Sc4In2N (I4/mmm) by r2SCAN+rVV10 -> N(E) within ~0.2 eV of EF 0.601 states/eV per atom
1T-vanadium(IV) telluride, [1-100]–[11-20] shear strain: +6.75% by TM -> calculated Eg 0.00 eV
K3AlP2 (Ibam), +2.4% biaxial strain in the (001) plane, other dimensions held by DFT (r2SCAN) -> lowest zone-center optical phonon frequency (negative if imaginary) 61.23 cm⁻¹
L12 Ni3Sn (Pm-3m), +1.6% uniaxial strain along [001] by DFT (LDA) -> N(E) within ~0.2 eV of EF 0.660 states/eV per atom, mean Fermi velocity ⟨vF⟩ 1.605 10⁵ m/s, E(ε) − E(0) 1.700 meV atom⁻¹, axial stress under uniaxial loading (tensile positive) 2.993 GPa
ZnGdPtGe2 (I-4m2) by SevenNet-l3i5 (machine-learned potential) -> enthalpy of formation -0.66 eV/atom
LaMnSi3 (I4mm) by hybrid DFT (HSE06) (remark: without LO-TO splitting) -> highest optical phonon frequency at Γ 420 cm⁻¹
ScHfMo4 (F-43m) by hybrid DFT (HSE06) -> νH 0.342, longitudinal wave speed cL in a polycrystal 5.498 km/s, S-wave velocity of the polycrystalline material 2.697 km/s, Debye characteristic temperature from elastic data 345.2 K
Sn2In2STe4 (P-3m1) by r2SCAN+rVV10 -> lattice constant a 4.278 Å, c lattice constant 17.02 Å, crystal density 6.214 g/cm³, mean nearest-neighbour distance 2.937 Å
Zn2GeSeS3 (Cm) by PET-MAD-S 1.6+D3(BJ) (machine-learned potential) -> bulk modulus B 47 GPa
ordered Cd0.6Hg0.4S0.8Te0.2 (Imm2), at p = 2 GPa by PET-MAD-S 1.6 (machine-learned potential) -> cell volume per atom 26.5 Å^3/atom
CaMg2VO4 (Cmmm) by DFT (PBEsol) (remark: not the ground state) -> enthalpy of formation -2.46 eV/atom
ordered In0.75Al0.25As0.25Sb0.75 (Amm2) by r2SCAN+SOC -> cell volume per atom 32.0 Å^3/atom